1. CaMgAuIn (space group C2/m, #12), (110)-oriented surface, d_slab = 12.4 Å: r2SCAN work function 3.89 eV
2. Ba₂MgAu (space group P4/mmm, #123), (110)-oriented surface, d_slab = 8.5 Å: HSE06 work function 2.39 eV
3. CaScZnGa, (110) film, about 7 Å thick, with La for the outermost Ca: PBEsol work function 3.35 eV
4. Hf4GePN2 (space group P-6m2), (11-20) surface, 4.9 Å film: r2SCAN work function 3.54 eV